{"formula": "Si3N4/Si(001) interface", "case": "Si atom (bonded to 3 Si at 2.37 to 2.43 Å; 3.6 Å from the defect's centre; 9.3 Å into the Si from the other interface) at a Si vacancy (charge -2; 9.3 Å into the Si from the interface) in a stack", "xc": "PBEsol ΔSCF on HSE06 geometries", "remark": "atoms' shifts narrowly missed their lab check; one small model of the interface; the frozen core made Si's shifts 12% too large in test molecules", "final-state component of the Si 2p CLS vs. the same atom in the defect-free cell [eV]": -0.21}
{"formula": "amorphous SiO2 capped with amorphous Hf0.5Zr0.5O2", "case": "Si atom (bonded to 4 O at 1.60 to 1.65 Å; 3.4 Å from the defect's centre; 2.3 Å into the amorphous SiO2 from the interface) at interstitial H (charge +1; 2.0 Å into the amorphous SiO2 from the interface) in a stack", "xc": "PBEsol ΔSCF on HSE06 geometries", "remark": "atoms' shifts narrowly missed their lab check; one small model of the interface; the frozen core made Si's shifts 12% too large in test molecules", "final-state component of the Si 2p CLS vs. the same atom in the defect-free cell [eV]": 0.02}